LiIn5Cl6 (C2/m) was studied in DFT-HSE06, where its calculated band gap equals 1.08 eV.
C14H10N4O3 (P-1) was studied in r2SCAN+rVV10, where its calculated band gap equals 1.63 eV.
Sc4Pt2In5 (P2/m) was studied in DFT-r2SCAN, where its states at the Fermi level per eV per atom of its element (Sc 3d) equals 0.74, its states at the Fermi level per eV per atom of its element (Pt 5d) equals 0.14, its states at the Fermi level per eV per atom of its element (In 5s) equals 0.039 and its states at the Fermi level per eV per atom of its element (In 5p) equals 0.34.
TiV4Mo3 (P4/mmm) was studied in DFT-r2SCAN, where its wavelength (dip in reflectance) equals 420 nm and its reflectance (dip in reflectance) equals 54 %.
Within DFT-r2SCAN, Sc2Pt2Ge3 (Cmcm) is found to have an interband ε2 (3 eV) of 18 and an interband ε2 (5 eV) of 9.2.
Within DFT-r2SCAN, ScZnAl2 (Ama2) is found to have an energy of formation of -0.40 eV/atom.
Within r2SCAN+rVV10, C14H20BClFeOSn (P-1) is found to have an electrons per atom (filled shells, O 2p) of 4.3, a band centre from the valence band top (filled shells, O 2p) of -5.61 eV, an electrons per atom (filled shells, Cl 3p) of 5.5 and a band centre from the valence band top (filled shells, Cl 3p) of -2.85 eV.
Within DFT-r2SCAN, MgPt6Zn5 (Immm) is found to have a mean Bader charge (Mg) of 1.64 e, a mean Bader charge (Pt) of -0.80 e and a mean Bader charge (Zn) of 0.64 e.
Within DFT-r2SCAN, Sr2(CN2)Cl2 (C2/m) is found to have an elastic constant (C11) of 99.1 GPa, an elastic constant (C12) of 32.7 GPa, an elastic constant (C13) of 38.0 GPa, an elastic constant (C22) of 65.0 GPa, an elastic constant (C23) of 32.2 GPa and an elastic constant (C33) of 59.4 GPa.
Within DFT-r2SCAN, TaNbGaB (P-3m1) is found to have an interband ε2 (3 eV) of 18 and an interband ε2 (5 eV) of 12.
Within DFT-r2SCAN, LiMg4Ru2H13 (P63/mmc) is found to have a gap slope with pressure of 15.8 meV/GPa, a calculated gap slope with log volume of -1.05 eV, a calculated least direct gap slope with log volume of -1.05 eV and a hydrostatic bulk modulus of 66.5 GPa.
Fr4Pa3Si4O17 (C2/m) was studied in DFT-r2SCAN, where its states at the Fermi level per eV per atom of its element (Pa 6d) equals 0.004, its states at the Fermi level per eV per atom of its element (Pa 5f) equals 3.54, its states at the Fermi level per eV per atom of its element (Si 3p) equals 0.001 and its states at the Fermi level per eV per atom of its element (O 2p) equals 0.001.